1. Ge6SSe4Te in P1, neutral Se-on-Ge antisite (site 6 of 6), 24-atom cell, from the pure elements: vdW-DF2 (remark: doubtful: it includes the strain energy of another functional's geometry) energy of formation 1.95 eV
2. MnAu2 in Pnma, neutral Au vacancy (site 2 of 2), 24-atom cell, Au-rich: r2SCAN meta-GGA energy of formation 0.88 eV
3. ZrNiCuAl in F-43m: HSE06 hybrid DFT DOS within ~0.4 eV of E$_F$ 0.317 states/eV per atom
4. Ba4Bi2S in I4/mmm: SOGGA electron effective mass 0.14 mₑ
5. beryllium diphosphide in #15, indium on the phosphorus site ($\mathrm{In_{P}}$) (site 2 of 5), 1/32 substitution: r²SCAN+rVV10 calculated largest E$_g$ near the Fermi energy 0.315 eV, calculated HOMO-LUMO energy gap ΔE$_{HL}$ 0.315 eV
6. Cd3Hg5Se8 in Pm, Bi substituting for Cd (site 1 of 3), 1 in 6: r²SCAN+D4 energy of substitution 1.88 eV
7. In$_3$GaAs$_3$P in #123: GGA-PBEsol cell volume per atom 21.1 Å³/atom
8. Ta2Co3Sn in P63/mmc, (10-10) surface, 12.9 Å film: r²SCAN+rVV10 γ$_{surf}$ 3.29 J m⁻²
9. B$_4$PAsSb$_2$(11-20) surface in #160, 8.7 Å thick film: HSE06 hybrid DFT calculated band gap E$_g$ 0.90 eV
10. Sc$_2$NO(001) surface in #15, 4.4 Å thick film: r2SCAN meta-GGA γ$_{surf}$ 1.40 J m⁻²
11. Mo3Rh5 in Amm2, W substituting for Mo (site 3 of 3), 1 in 12: vdW-DF2 (remark: doubtful: it includes the strain energy of another functional's geometry) energy of substitution 0.07 eV
12. iron tetranitride in #2: r2SCAN meta-GGA cell volume per atom 7.5 Å³/atom
13. Ca$_2$Sc$_2$Sb$_2$P(100) surface in #139, 9.7 Å thick film: GGA-PBEsol DOS within ~0.2 eV of E$_F$ 0.720 states/eV per atom
14. Au2In in Cmc21: GGA-PBEsol enthalpy of formation -0.16 eV per atom
15. Hf4InGeN2 in P-6m2: r2SCAN meta-GGA DOS within ~0.4 eV of E$_F$ 0.359 states/eV per atom
16. sodium gallate in #122: GGA-PBEsol strong-absorption onset (α = 10 μm⁻¹) 3.909 eV, reflectivity at 589 nm 9.318 %, real part of the complex refractive index at 589 nm 1.879, absorption index k at 589 nm 0.000, real part of the complex refractive index at 193 nm 1.597, absorption index k at 193 nm 0.461